Calculated properties

Task: estimate the r²SCAN result for Ag (-0.75% biaxial strain in the (111) plane).
Answer: density of states within about 0.2 eV of the Fermi energy 0.256 states/eV per atom and mean Fermi speed 14.78 10⁵ m/s

Q: What does WC give for MnAu2Ag6 in P-1 (+2% uniaxial strain along [100])?
A: The density of states within about 0.2 eV of the Fermi energy is 0.345 states/eV per atom, the spin polarisation near the Fermi level is -20.01 % and the largest single-site spin moment (m_max) is 4.033 μB.

Task: estimate the LDA result for ordered Sc3Mg0.5Zn0.5N in R32 (remark: doubtful: the average over energy may be far from the value at the Fermi level itself, and can even change the other way).
Answer: density of states within about 0.2 eV of the Fermi energy 1.018 states/eV per atom

Task: estimate the r2SCAN+rVV10 result for TiNi3 in Pmmn.
Answer: density of states within about 0.2 eV of the Fermi energy 0.461 states/eV per atom